Computed values

MgAg3In3, (0001)-oriented film, about 11 Å thick (on the ordered crystal's own axes) by TM → work function 4.14 eV
Fr2RbNbTe4 (space group No. 121) by GGA-PBEsol (remark: without LO-TO splitting) → highest zone-center phonon frequency 253 cm-1